DFT results

KMgSb in P4/nmm, #129 | HSE06 | calculated E_g 1.89 eV
Ba3YN3 in Cm, #8 | r²SCAN | magnetic moment 0.00 Bohr magnetons per atom
LaZnSiSb in P1, #1 | r2SCAN+rVV10 | crystal density 5.63 g/cm3 | energy relative to competing phases 96 meV atom⁻¹ | atomization energy per atom 4.06 eV/atom | electronic DOS g(E_F) 0.12 per eV per atom
CaPb2 in R-3m, #166 | r2SCAN+rVV10 | crystal density 7.57 g/cm3 | energy relative to competing phases 73 meV atom⁻¹ | atomization energy per atom 3.22 eV/atom | electronic DOS g(E_F) 0.16 per eV per atom
Cs2VO(SO4)2 in Cc, #9 | r2SCAN+U+rVV10 | crystal density 3.82 g/cm3 | energy relative to competing phases 18 meV atom⁻¹
GaNbO3 in P21/c, #14 | r²SCAN | energy relative to competing phases 28 meV atom⁻¹ | atomization energy per atom 5.91 eV/atom
Mg2Pd3Ti2O12 in P2/m, #10 | r2SCAN+U | crystal density 4.68 g/cm3 | energy relative to competing phases 118 meV atom⁻¹
AlBSF4 in P-1 | r2SCAN+rVV10 | heat of formation -2.88 eV/atom
TiCu3Si3 in P4/nmm, #129 | r²SCAN | crystal density 5.65 g/cm3 | energy relative to competing phases 75 meV atom⁻¹ | atomization energy per atom 4.54 eV/atom | electronic DOS g(E_F) 0.27 per eV per atom
CaNiMoO4(O2) in Pc, #7 | r2SCAN+U | calculated lowest direct bandgap 1.73 eV
BaCl2 in P63/mmc | r²SCAN | r2SCAN electronic dielectric constant 3.34
LiGd4H3Cl8 in Pm | HSE06 | calculated E_g 1.32 eV
RhNbF8 in P21/c | r2SCAN+rVV10 | cell volume per atom 13.7 Å3/atom
Co5SiP2 in P-3m1, #164 | r2SCAN+rVV10 | heat of formation -0.22 eV/atom
Ra2CaMoO6 in Fm-3m, #225 | HSE06 | calculated lowest direct bandgap 3.49 eV
Mg5Mn3O8 in R-3m, #166, u: 6.6, double counting: following, bands: pbesol, kelvin: 600 | PBEsol+DMFT at 600 K with U = 6.6 eV | percentage of magnetic-ion-derived states at the poorer edge of the DMFT gap E_g, reported as 0 if E_g is zero or set by a wide band 0.00 %
SrMnSO6 in P312, #149 | r2SCAN+U | crystal density 4.26 g/cm3 | energy relative to competing phases 354 meV atom⁻¹
zinc tin antimonide (ZnSnSb2) in I-42d, #122 | r2SCAN+rVV10 | crystal density 5.71 g/cm3 | energy relative to competing phases -41 meV atom⁻¹ | atomization energy per atom 2.74 eV/atom [observed: density = 5.752 g/cm³ (chalcopyrite, X-ray)]
In2AlO4 in P2/m, #10 | r²SCAN | heat of formation -2.23 eV/atom
NiAl3Ge3 in Cmcm, #63 | r²SCAN | cell volume per atom 18.7 Å3/atom
Rb3SeS2 in P321, #150 | r2SCAN+rVV10 | magnetic moment 0.00 Bohr magnetons per atom
Sc2WO5 in Pnnm | r²SCAN | calculated E_g 0.76 eV
CaNiN2 in P4/mmm, #123 | r²SCAN | cell volume per atom 14.2 Å3/atom
LaTiVO6 in P4mm, #99 | r²SCAN | magnetic moment 0.00 Bohr magnetons per atom